With r²SCAN, we obtain for a (001) slab of tetragonal ZrO₂ (P4₂/nmc, #137) (tetragonal structure, 15.7 Å slab, cut between atomic planes 0.56 Å apart, with O outermost on both sides, reconstructed in a cell of 3.60 × 7.20 Å, for the outermost O atom) a Bader effective charge Q of -1.28 e and a shortest O-Zr interatomic distance of 1.988 Å.